Simulation summary

SrFeCr2O8 (P-3m1), +1% uniaxial strain along [11-20]; PET-OMat-S (machine-learned potential); energy relative to the unstrained structure 0.283 meV atom⁻¹; applied uniaxial stress (σ > 0 for tension) 0.634 GPa